Computed values

r²SCAN gives the (001) NaRbS surface (space group P4/nmm) a surface energy per unit area of 0.20 J/m².
r²SCAN predicts that the (100) Bi<sub>2</sub>Sr<sub>5</sub>O<sub>2</sub> surface (space group P4/mmm) (remark: may be polar) has a surface energy per unit area of 0.75 J/m².